crystal; symmetry; method; HSE06 birefringence at 193 nm; HSE06 refractive index at 193 nm
Sr2TmTaO6; Imm2; HSE06 hybrid DFT; 0.028; 2.66
SrSmFeO4; I4mm; HSE06 hybrid DFT; 0.152; 2.25
SnMnF₆; R3̄, No. 148; HSE06 hybrid DFT; 0.018; 1.32
MnBaPF; P4/nmm, No. 129; HSE06 hybrid DFT; 0.020; 1.69
VK₂F₅; P4/mmm, No. 123; HSE06 hybrid DFT; 0.170; 1.50
Sr₅Sb₂O₂; Ima2, No. 46; HSE06 hybrid DFT; 0.269; 1.35